Simulation summary

NaLi3MoO5 (P-1) / r²SCAN / theoretical minimum direct energy gap: 3.30 eV